tetragonal InAl2PAs2 [I-4m2, No. 119], P = 2 GPa by DFT (PBEsol) => calculated lowest direct band-gap energy E_dir 1.264 eV
tetragonal Na2HgO2 [I4/mmm, No. 139], strained +3.6% in shear between [100] and [001] by HSE06@PBE => calculated lowest direct band-gap energy E_dir 3.287 eV
orthorhombic H [Cmmm, No. 65], strained +0.75% in shear between [010] and [100] by HSE06@PBE => calculated lowest direct band-gap energy E_dir 10.35 eV; vs measured: H2 (solid, P63/mmc): optical gap 10.9 eV (electronic excitation threshold at zero pressure)
tetragonal Zr3HfO8 [P4/mmm, No. 123] by PBE+rVV10L => calculated lowest direct band-gap energy E_dir 3.385 eV
orthorhombic Bi2S3 [Pnma, No. 62], +2% uniaxial strain parallel to [010] by hybrid DFT (HSE06) => calculated lowest direct band-gap energy E_dir 1.798 eV; vs measured: Bi2S3 (Pnma): smallest direct gap 1.7 eV (electrodeposited film)
rhombohedral In8TeSSe6 [R3m, No. 160], (0001) biaxial strain, ε = -1% by PBE+D3(BJ) => calculated lowest direct band-gap energy E_dir 0.509 eV
tetragonal Hf2SnSiO8 [I-4m2, No. 119], +2.4% uniaxial strain parallel to [110] by HSE06@PBE => calculated lowest direct band-gap energy E_dir 5.102 eV
trigonal HfSn3S7Se [P3m1, No. 156], P = 6 GPa by HSE06@PBE => calculated lowest direct band-gap energy E_dir 1.757 eV
Sb2S3 [C2/m], -3% uniaxial strain along [100] by LAK => calculated lowest direct band-gap energy E_dir 1.288 eV; vs measured: unstrained Sb2S3 (Pnma): smallest direct gap 1.72 eV (single crystal, optical absorption)
monoclinic SnSSe [Cm, No. 8] by HSE06@PBE => calculated lowest direct band-gap energy E_dir 1.578 eV
rhombohedral SrTiO3 [R3m, No. 160], biaxially strained by +2.25% in the (11-20) plane, cell otherwise fixed by rev-vdW-DF2 (remark: doubtful: the cells may differ in a second way, such as a distortion that only some of them made, so their differences needn't come from the stated change) => calculated lowest direct band-gap energy E_dir 2.784 eV; vs measured: unstrained SrTiO3 (cubic perovskite): smallest direct gap 3.75 eV (298 K, Gamma-Gamma)
trigonal PbSi2C3 [P3m1, No. 156], P = 6 GPa by DFT (PBEsol) => calculated lowest direct band-gap energy E_dir 1.312 eV